Computed values

DFT (LDA) run on cubic TiNbWAl(110) surface (F-43m, #216), 11.2 Å slab finished: E_vac − E_F = 4.31 eV
DFT-r2SCAN run on InGa3Al3N7 (R3m), neutral Ga vacancy (site 2 of 3), 42-atom cell finished: average outward breathing displacement of the defect's nearest neighbours = 0.207 Å, maximum atomic displacement in the host lattice = 0.208 Å
DFT-PBEsol run on Hg4ZnSe2Te3 (Imm2), (100) surface, 4.4 Å film finished: ionisation energy = 5.04 eV
DFT-r2SCAN run on trigonal Zr6N6TeS2 (P-31m, #162) finished: effective mass of electrons = 0.42 m_e
DFT-PBEsol run on monoclinic InGaAl4Sb6 (Pm, #6), neutral antisite Al on the In sublattice, 48-atom supercell, referenced to the pure elements finished: defect formation energy = -0.17 eV
r²SCAN+D4 run on rhombohedral In3Al2P4Sb(11-20) surface (R3m, #160), 8.3 Å slab (remark: doubtful: it includes the strain energy of another functional's geometry) finished: γ_surf = 0.78 J/m2
rVV10 run on monoclinic ZrSn2SSe5 (Cm, #8), free-standing 2D crystal, 2-layer stack (remark: doubtful) finished: ionisation energy = 6.06 eV
DFT-PBEsol run on A-site-ordered perovskite GdMn4Cu3O12, neutral antisite Mn on the Cu sublattice, 40-atom supercell, referenced to the pure elements finished: defect formation energy = -1.77 eV
DFT-PBEsol run on Si2GeSn (Fmm2), (010) surface, 14.5 Å film, hydrogen-capped finished: E_vac − E_CBM = 3.96 eV
rev-vdW-DF2 run on monoclinic Ge6TeSe5(010) surface (Cm, #8), 11.9 Å slab finished: E_vac − E_CBM = 4.30 eV
DFT-PBEsol run on monoclinic Ag2Ga2SSe3(100) surface (C2, #5), 10.9 Å slab finished: calculated VBM–CBM gap = 1.30 eV
DFT-HSE06 run on rhombohedral Re3SnS4Te4 (R3m, #160), substitutional Se on the Te site (next to 2 Re and 1 Sn), 1 out of 16 finished: density of states N(E) averaged over approximately E_F ± 0.4 eV = 0.322 states/eV per atom
DFT-HSE06 run on monoclinic NiAuSn4(001) surface (P21/c, #14), 6.6 Å slab finished: density of states N(E) averaged over approximately E_F ± 0.2 eV = 0.443 states/eV per atom
optB88-vdW run on monoclinic Pt3NiAl2 (C2/m, #12), substitutional Ir on the Pt site (next to 6 Al, 2 Ni and 4 Pt), 1 out of 18 (remark: doubtful: it includes the strain energy of another functional's geometry) finished: substitutional energy = 0.43 eV
DFT-HSE06 run on trigonal WMoCuAl9 (P312, #149), neutral antisite Mo on the Al sublattice (site 2 of 4), 36 atoms/cell finished: density of states N(E) averaged over approximately E_F ± 0.4 eV = 0.296 states/eV per atom
MS1 run on orthorhombic La2GeS5(100) surface (Pbam, #55), 11.6 Å slab (remark: doubtful: it includes the strain energy of another functional's geometry) finished: γ_surf = 0.42 J/m2
DFT-HSE06 run on rhombohedral CdZn3Se3Te (R3m, #160), neutral antisite Zn on the Te sublattice, 32 atoms/cell finished: calculated width of the largest electronic gap close to E_F = 0.978 eV, calculated E_LUMO − E_HOMO = 0.721 eV, total spin magnetic moment of the cell = 2 Bohr magnetons, highest spin moment of any atom = 0.240 Bohr magnetons
DFT-HSE06 run on orthorhombic HfTi3O8 (Immm, #71), neutral O-site vacancy (site 2 of 3), 36-atom supercell, referenced to the pure elements (remark: doubtful: it includes the strain energy of another functional's geometry) finished: defect formation energy = 5.48 eV
DFT-PBEsol run on hexagonal lanthanum aluminum germanide (P-6m2, #187), neutral C at an interstitial site, 24 atoms/cell finished: density of states N(E) averaged over approximately E_F ± 0.4 eV = 0.343 states/eV per atom
r²SCAN+SOC run on hexagonal Y6PdIn2 (P-62m, #189), substitutional Lu on the Y site (14-fold site), 1 out of 18 finished: substitutional energy = -0.02 eV
DFT-r2SCAN run on RuRh3Co2 (P3m1), (11-20) surface, 5.3 Å film finished: net magnetization = 1.30 μ_B/atom
DFT-r2SCAN run on orthorhombic IrCuAl2 (Cmme, #67), neutral antisite Cu on the Al sublattice (14-fold site), 32-atom supercell, referenced to the pure elements finished: defect formation energy = 1.50 eV
PET-OMat-S (machine-learned potential) run on trigonal Mn2Ga2Sn (P-3m1, #164) (remark: without LO-TO splitting) finished: top zone-centre optical mode = 269 1/cm
DFT-HSE06 run on Ti4MoCo3 (P4/mmm), (110) surface, 6.4 Å film (remark: doubtful: it includes the strain energy of another functional's geometry) finished: γ_surf = 2.20 J/m2
DFT-PBEsol run on tetragonal Co4Pt5Ni4 (I4/m, #87) finished: density of states N(E) averaged over approximately E_F ± 0.4 eV = 1.193 states/eV per atom, spin polarization P close to the Fermi level = -54.63 %, Hill-averaged shear modulus G_H = 103.2 GPa, E_VRH = 271.6 GPa, single-crystal elastic constant C11 = 346.7 GPa, single-crystal elastic constant C12 = 192.6 GPa
DFT-r2SCAN run on orthorhombic Ta2NbW3 (Cmmm, #65) finished: mean atomic volume = 16.8 Å3/atom
DFT-r2SCAN run on MgLa2O4 (Cmce), (110) surface, 7.5 Å film finished: ionisation energy = 4.73 eV
HSEsol run on orthorhombic TiAu2Zn2(010) surface (Cmcm, #63), 8.6 Å slab finished: E_vac − E_F = 4.39 eV
DFT-PBEsol run on orthorhombic ZnInNO(010) surface (Pmc21, #26), 11.6 Å slab finished: ionisation energy = 5.52 eV
HSE06+D3(BJ) run on HfZrNbS6 (P312), sheet, 4 layers finished: calculated VBM–CBM gap = 0.00 eV
DFT-HSE06 run on monoclinic lanthanum scandium oxide (P21/m, #11) finished: a = 6.137 Å, b = 3.995 Å, cell length c = 6.774 Å, density = 4.845 g/cc, average distance from each atom to its closest neighbor = 2.085 Å, conventional unit cell angle β = 106.9 deg [measured: LaScO3 (perovskite, Pnma): density 5.786 g/cm³ (from unit-cell volume)]
DFT (LDA) run on tetragonal CaPdCuGa2(100) surface (I-4m2, #119), 8.5 Å slab finished: γ_surf = 1.18 J/m2